{"formula": "the reaction Ru(C2H5)Cp(CO)2* → RuCp(CO)2* + C2H5* on Ru(10-15) precovered with 4.1 C2H5 per nm²", "case": "1.69 nm² cell", "xc": "rev-vdW-DF2", "remark": "this method missed its lab check on clean surfaces' barriers; it binds differently on the clean surface", "difference in gas-referenced transition-state energy between the covered and clean surfaces (covered − clean) [eV]": 1.08}
{"formula": "reaction Ir(EtCp)(chd)* → Ir(chd)* + (EtCp)* on Ir(211) precovered with 7.7 NH per nm²", "case": "1.82 nm² cell, chd: 1,3-cyclohexadiene", "xc": "optB88-vdW//rev-vdW-DF2", "remark": "the same calculation in rev-vdW-DF2 missed its lab check on clean surfaces' barriers; it binds differently on the clean surface", "difference in gas-referenced transition-state energy between the covered and clean surfaces (covered − clean) [eV]": 3.33}
{"formula": "dissociation of adsorbed Ni(CH₂CHCH₂)₂ into adsorbed Ni(CH₂CHCH₂) and CH₂CHCH₂ on Si-terminated NiSi₂(111) with 7.8 preadsorbed Cl atoms per nm²", "case": "supercell area of 1.15 nm²", "xc": "RPBE//rev-vdW-DF2", "remark": "the surface itself rearranges; the layer rearranges into a higher form than its reference, and a lower one may exist; it binds differently on the clean surface", "difference in gas-referenced transition-state energy between the covered and clean surfaces (covered − clean) [eV]": 3.66}
{"formula": "SiH₃CH₃(ads) → SiH₂CH₃(ads) + H(ads) over O-precovered (13.4 per nm²) Ru/Si-terminated RuSi(110) of the CsCl type", "case": "supercell area of 0.97 nm²", "xc": "rev-vdW-DF2", "remark": "this method missed its lab check on clean surfaces' barriers; the layer has a lower arrangement that the search missed; the surface itself rearranges; counts from the reactant's rearranged layer; the top may be too high, as its layer is in a higher form than the reactant's; may include a further rebuilding of the surface; the barrier may be too low, as DFT didn't follow the whole path; it binds differently on the clean surface", "difference in gas-referenced transition-state energy between the covered and clean surfaces (covered − clean) [eV]": 2.41}